First-principles data

At the r2SCAN with HSE06 band edges level, interstitial Si in hexagonal La2O3 (P-3m1) (remark: a lower state may be missing; such peaks were too low in GaN) shows a free-to-bound emission peak (radiative hole capture, initial q = 0) of 2.97 eV. According to r2SCAN with HSE06 band edges, Nb on the Hf site in HfO2 (P42/nmc) (remark: such peaks were too low in GaN; this method missed its lab check on levels) has a free-to-bound emission peak (radiative hole capture, initial q = 0) of 3.08 eV. At the r2SCAN with HSE06 band edges level, interstitial Cu in ordered Hf0.5Zr0.5O2 (P21) (ordered alloy) (remark: a lower state may be missing; the carriers may be the host's own; such peaks were too low in GaN) shows a luminescence band maximum for radiative capture of an electron by the defect with charge +2 of 2.64 eV. At the r2SCAN with HSE06 band edges level, Li at a substitutional site in C (Fd-3m) (remark: such peaks were too low in GaN) shows a luminescence band maximum for radiative capture of an electron by the defect with charge 0 of 2.63 eV. At the r2SCAN with HSE06 band edges + a polaron self-interaction correction level, Hf on the Ge site in α-quartz GeO2 (P3121) (remark: such peaks were too low in GaN) shows a luminescence band maximum for radiative capture of an electron by the defect with charge +1 of 2.60 eV. According to r2SCAN with HSE06 band edges, interstitial Fe in cubic AlP (remark: a lower state may be missing; such peaks were too low in GaN) has a luminescence band maximum for radiative capture of an electron by the defect with charge +2 of 1.47 eV. At the r2SCAN+rVV10 with HSE06 band edges level, C on As's site in monoclinic As2Se3 (P21/c) (on the 4e site with 3 Se neighbours at a mean 2.42 Å) (remark: such peaks were too low in GaN; this method missed its lab check on levels) shows a free-to-bound emission peak (radiative hole capture, initial q = -1) of 1.24 eV. According to r2SCAN with HSE06 band edges, Zr on Zn's site in zinc-blende ZnSe (F-43m) (remark: such peaks were too low in GaN) has a free-to-bound emission peak (radiative hole capture, initial q = +1) of 1.04 eV. At the r2SCAN with HSE06 band edges + a polaron self-interaction correction level, Be on the Ga site in beta-Ga2O3 (C2/m) (4i lattice site, nearest-neighbour shell of 4 O atoms, mean separation 1.85 Å) (remark: such peaks were too low in GaN; this method missed its lab check on levels) shows a luminescence band maximum for radiative capture of an electron by the defect with charge 0 of 1.40 eV. At the r2SCAN with HSE06 band edges level, Ge on the Al site in MgAl2O4 spinel (remark: such peaks were too low in GaN; this method missed its lab check on levels) shows a free-to-bound emission peak (radiative hole capture, initial q = -1) of 3.56 eV. At the r2SCAN with HSE06 band edges level, interstitial Pd in MgO (remark: a lower state may be missing; such peaks were too low in GaN) shows a luminescence band maximum for radiative capture of an electron by the defect with charge +1 of 2.19 eV. At the r2SCAN with HSE06 band edges level, Cr on the Li site in rhombohedral LiNbO3 (R3c) (remark: such peaks were too low in GaN; this method missed its lab check on levels) shows a luminescence band maximum for radiative capture of an electron by the defect with charge +3 of 2.16 eV. According to r2SCAN with HSE06 band edges, Mo on the Y site in YAl3N4 (Cm) (ordered alloy) (remark: such peaks were too low in GaN) has a free-to-bound emission peak (radiative hole capture, initial q = +1) of 1.38 eV. According to r2SCAN with HSE06 band edges + a polaron self-interaction correction, W on C's site in 3C-SiC (F-43m) (remark: such peaks were too low in GaN) has a free-to-bound emission peak (radiative hole capture, initial q = +1) of 0.89 eV. According to r2SCAN with HSE06 band edges, Cu on the Ti site in ordered PbZr0.5Ti0.5O3 (R3m) (remark: such peaks were too low in GaN; this method missed its lab check on levels) has a luminescence band maximum for radiative capture of an electron by the defect with charge -1 of 1.50 eV. According to r2SCAN+rVV10 with HSE06 band edges, Ge on the Mo site in 2H-MoS2 (remark: such peaks were too low in GaN) has a free-to-bound emission peak (radiative hole capture, initial q = -2) of 0.83 eV. At the r2SCAN with HSE06 band edges level, Ni on the Ga site in GaP (remark: such peaks were too low in GaN; this method missed its lab check on levels) shows a luminescence band maximum for radiative capture of an electron by the defect with charge 0 of 1.38 eV. At the r2SCAN with HSE06 band edges level, B on O's site in Cu2O (Pn-3m) (remark: such peaks were too low in GaN) shows a luminescence band maximum for radiative capture of an electron by the defect with charge +1 of 0.74 eV. According to r2SCAN+rVV10 with HSE06 band edges, Mo on the B site in h-BN (remark: such peaks were too low in GaN) has a free-to-bound emission peak (radiative hole capture, initial q = 0) of 2.06 eV. At the r2SCAN with HSE06 band edges level, Ru on the Ti site in rutile TiO2 (remark: such peaks were too low in GaN) shows a free-to-bound emission peak (radiative hole capture, initial q = 0) of 0.93 eV. At the r2SCAN with HSE06 band edges level, Co on the Ga site in ZnInGaO4 (R3m) (remark: such peaks were too low in GaN; this method missed its lab check on levels) shows a luminescence band maximum for radiative capture of an electron by the defect with charge +1 of 0.78 eV. According to r2SCAN with HSE06 band edges, Cd on the Sn site in rutile SnO2 (P42/mnm) (remark: such peaks were too low in GaN) has a luminescence band maximum for radiative capture of an electron by the defect with charge 0 of 1.01 eV. According to r2SCAN with HSE06 band edges, Cu on the Zn site in ZnO (remark: such peaks were too low in GaN; this method missed its lab check on levels) has a luminescence band maximum for radiative capture of an electron by the defect with charge +1 of 1.23 eV. At the r2SCAN with HSE06 band edges + a polaron self-interaction correction level, Ag on the Sc site in ordered Sc0.125Al0.875N (Cm) (ordered alloy) (remark: such peaks were too low in GaN) shows a luminescence band maximum for radiative capture of an electron by the defect with charge -1 of 1.81 eV. At the r2SCAN with HSE06 band edges level, interstitial Mg in low quartz (SiO2) (remark: a lower state may be missing; such peaks were too low in GaN) shows a free-to-bound emission peak (radiative hole capture, initial q = 0) of 2.40 eV. At the r2SCAN with HSE06 band edges level, interstitial Cu in paratellurite (TeO2) (remark: a lower state may be missing; such peaks were too low in GaN) shows a luminescence band maximum for radiative capture of an electron by the defect with charge +2 of 1.75 eV. According to r2SCAN with HSE06 band edges, Ce on the Si site in beta-Si3N4 (remark: such peaks were too low in GaN; not checked against measurements) has a free-to-bound emission peak (radiative hole capture, initial q = -1) of 2.74 eV. According to r2SCAN with HSE06 band edges, interstitial P in sinoite (Si2ON2) (remark: a lower state may be missing; such peaks were too low in GaN) has a free-to-bound emission peak (radiative hole capture, initial q = -1) of 2.41 eV. According to r2SCAN with HSE06 band edges, W on the Y site in rhombohedral YOF (remark: such peaks were too low in GaN) has a free-to-bound emission peak (radiative hole capture, initial q = +1) of 2.03 eV. According to r2SCAN with HSE06 band edges, interstitial Fe in bixbyite In2O3 (Ia-3) (remark: a lower state may be missing; an unsure finite-size correction; such peaks were too low in GaN) has a free-to-bound emission peak (radiative hole capture, initial q = +2) of 0.63 eV. At the r2SCAN with HSE06 band edges + a polaron self-interaction correction level, Ta on the Ga site in GaN (remark: such peaks were too low in GaN) shows a free-to-bound emission peak (radiative hole capture, initial q = +1) of 2.26 eV. According to r2SCAN with HSE06 band edges, Co on the Al site in ordered In0.125Al0.875N (Cm) (ordered alloy, Wyckoff position 4b, coordinated by 4 N at an average distance of 1.89 Å) (remark: such peaks were too low in GaN; this method missed its lab check on levels) has a free-to-bound emission peak (radiative hole capture, initial q = -1) of 1.99 eV.